Calculated properties

* the reaction Zr(CH3)2Cp2* → Zr(cyclo[CCHCHCHCH])(CH3)2(Cp)* + H* on Al-terminated D023-ZrAl3(110): RPBE//rev-vdW-DF2 (remark: the reactant is unbound in this method, so this means little) reaction barrier measured from the adsorbed reactant 1.13 eV
* aqueous [Al(C9H6NO)(H2O)4]²⁺, octahedral, singlet, ligand bound by 1 phenolic O and 1 ring N; ligand, in any protonation state: 8-hydroxyquinolinate: ωB97M-V/SMD//B3LYP-D4 with no outer waters E(HOMO) -8.224 eV, LUMO energy (may be a diffuse state) -0.182 eV, Gibbs energy of solvation in a continuum solvent -888.4 kJ/mol, dipole moment in the center-of-mass frame 22.14 D
* orthorhombic (Pca2_1) ZrO2(001) ferroelectric capacitor with W(110) electrodes at zero bias, 8 cation planes thick, bcc W strained to fit the film, abrupt single-domain model, polarization counted from cubic fluorite, with 1 O removed for each outermost cation at its top interface, at the top electrode: LDA on r2SCAN+rVV10 geometries (remark: the same calculation in r2SCAN+rVV10 missed its lab check; includes any change in the interface's bonding) ferroelectric modulation of the electron barrier height (polarisation away from minus towards the electrode) 0.64 eV
* Mo((CH3)3CN)2Cl2* -> Mo((CH3)3CN)2Cl* + Cl* on Mo(110) with 11.4×10¹⁴ Si cm⁻² preadsorbed, surface cell area 1.75 nm²: r2SCAN+rVV10//rev-vdW-DF2 (remark: the same calculation in rev-vdW-DF2 missed its lab check on clean surfaces' barriers; the surface itself rearranges; the clean surface's value is doubtful) ΔETS relative to the clean surface (gas-phase reference for both) 3.33 eV
* reaction AlH2* + NiCl2* → AlH2Cl* + NiCl* on the Al-terminated Ni2Al3(10-11) surface: harmonic transition-state theory on r2SCAN+rVV10//rev-vdW-DF2 (remark: the same calculation in rev-vdW-DF2 missed its lab check on barriers) log10 of the forward rate constant in s⁻¹ at 200 °C, per site at unit coverages 3.9, log10 of the forward rate constant in s⁻¹ at 300 °C, per site at unit coverages 5.5, log10 of the forward rate constant in s⁻¹ at 400 °C, per site at unit coverages 6.6, log10 of the backward rate constant in site⁻¹ s⁻¹ at 300 °C and unit coverages 5.6
* wurtzite AlN in P63mc, pair made of a substitutional titanium impurity at the aluminum site and a hydrogen interstitial, charge -2, spin 1, about Cs symmetry, nucleus: Al with 4 N at 1.83 to 1.91 Å, 3.23 Å from the atom with the most spin, mean of 2 alike: HSE06 (remark: the isotropic part lacks core polarization) smallest-magnitude principal value of the ²⁷Al hyperfine tensor 4.77 MHz, aluminum-27 A-tensor principal value ranked second by magnitude 5.08 MHz, principal ²⁷Al hyperfine coupling of largest magnitude 6.49 MHz
* gaseous MoF5(OH), name: pentafluoro(hydroxo)molybdenum: G0W0@ωB97X-D3(BJ)//ωB97X-D3(BJ) (remark: not checked against measurements) EB of occupied level 1 (numbered from the HOMO, degenerate levels grouped) 14.0 eV, EB of occupied level 2 (numbered from the HOMO, degenerate levels grouped) 14.9 eV, EB of occupied level 3 (numbered from the HOMO, degenerate levels grouped) 15.5 eV, EB of occupied level 4 (numbered from the HOMO, degenerate levels grouped) 16.0 eV, EB of occupied level 5 (numbered from the HOMO, degenerate levels grouped) 16.6 eV, EB of occupied level 6 (numbered from the HOMO, degenerate levels grouped) 17.7 eV
* monoclinic BiSbTe3 in P2/m, platinum interstitial, ordered alloy, chemical potentials referenced to the elemental phases: HSE06 (remark: an unsure finite-size correction; a lower state may be missing; a hybrid suits this metal reservoir poorly; not checked against measurements) E_form (EF at midgap) 0.18 eV, defect charge state q (EF at midgap) 0.00 e, formation energy E_f of the defect with charge 0 for a Fermi level at the top of the valence band 0.18 eV
* cubic IrAl in Pm-3m, helium interstitial, p(He) = 1 bar, compound formation neglected: r2SCAN+rVV10 on rescaled r2SCAN geometries (remark: not checked against measurements; the real crystal is probably full of vacancies, unlike this ideal one) log10 of the equilibrium concentration of dissolved He in atoms per host atom at 100 °C -86.9, log10 of the equilibrium concentration of dissolved He in atoms per host atom at 400 °C -50.8, log10 of the equilibrium concentration of dissolved He in atoms per host atom at 800 °C -34.1
* SiH3N(CH3)2 adsorbed on Si-terminated MnP-type RhSi(011) (axes b < a < c) precovered with 3.8 PF3 per nm², surface cell area 1.58 nm²: rev-vdW-DF2 (remark: the layer rearranges into a higher form than its reference, and a lower one may exist; an adsorbed state may be short-lived; it may split as it lands) net Bader charge of the adsorbate 0.11 e, adsorption-induced work function shift Δφ -0.46 eV, harmonic ν_max of the adsorbate 3089 cm^-1
* interstitial O in amorphous Ga-Zn oxide (Ga:Zn = 1:1): HISS (remark: a learned potential made the glass; not checked against measurements, and a related check on crystals missed) std. dev. of the charge-state transition level ε(0/-2) over sites 0.23 eV, σ[ε(0/-2) − EV] over sites 0.24 eV
* an adatom of Al on the Se face on free-standing monolayer WSSe (Janus 2H): rev-vdW-DF2 (remark: not checked against measurements) binding energy of the free neutral atom to the sheet (positive if bound) 1.00 eV
* unsupported (101) nanosheet comprising 6 cationic layers of t-HfO2 (P42/nmc), indexed on a 3.6 × 3.6 × 5.2 Å cell, bare, doped with 1 N for O and 1 F for O per 45 Å² cell, dopants in the outermost cation layer: r2SCAN+rVV10 (remark: not checked against measurements; the doped film is only metastable) mean change on doping in the bond vectors of cation layer 1, counted from the face near the dopants 0.22 Å, mean change on doping in the bond vectors of cation layer 2, counted from the face near the dopants 0.08 Å, mean change on doping in the bond vectors of cation layer 3, counted from the face near the dopants 0.02 Å, mean change on doping in the bond vectors of cation layer 4, counted from the face near the dopants 0.01 Å, mean change on doping in the bond vectors of cation layer 5, counted from the face near the dopants 0.00 Å, mean change on doping in the bond vectors of cation layer 6, counted from the face near the dopants 0.01 Å
* ZrSi2 in Cmcm, Sn on Zr's site, rich limits set by the pure elements or spontaneous vacancies, ignoring other compounds: RPBE on r2SCAN geometries (remark: not checked against measurements) Sn impurity formation energy in the Zr-rich limit, referenced to bulk Sn 4.58 eV, Sn impurity formation energy in the Si-rich limit, referenced to bulk Sn 2.92 eV
* SnCl4 adsorbate on a bare m-ZrO2(-111) slab, molecular adsorption, coverage 0.75 nm⁻²: r2SCAN+rVV10 E_def,surf 1.31 eV, adsorbate preparation energy 1.83 eV, interaction energy of the strained adsorbate and surface in the distortion/interaction analysis -5.90 eV, non-local dispersion part of the adsorption energy -0.60 eV, ZPE change on adsorption 0.03 eV, highest-frequency harmonic mode of the adsorbate 386 cm^-1
* reaction HBr* → Br* + H* on Si-terminated tetragonal WSi2(112) precovered with 6.4 Br per nm², surface cell area 1.24 nm²: harmonic transition-state theory on optB88-vdW//rev-vdW-DF2 (remark: the same calculation in rev-vdW-DF2 missed its lab check on clean surfaces' barriers; the layer has a lower arrangement that the search missed; the surface itself rearranges) log10 of the reactive sticking probability at 300 °C, assuming no blocking by the layer -3.3